Computed values

Calculations on Ba27O26(O2) in I4/mmm with HSE06 yield a calculated VBM–CBM gap of 3.34 eV.

With GW (G0W0 from r2SCAN), we obtain for SnZn7Mg6Te7Se7 in R3 (start: r²SCAN) a calculated VBM–CBM gap of 2.72 eV.

Calculations on H2SiCO in I212121 with r2SCAN+rVV10 yield a calculated VBM–CBM gap of 5.85 eV.

With DD-r2SCANH with spin-orbit coupling, we obtain for Si39BC39As in P1 a calculated VBM–CBM gap of 3.19 eV.